Calculated properties

- monoclinic AgCu3F7 in C2/m, monoclinic: r²SCAN+U average Bader volume of Ag 19.0 Å^3, average Bader volume of Cu 9.6 Å^3, average Bader volume of F 12.5 Å^3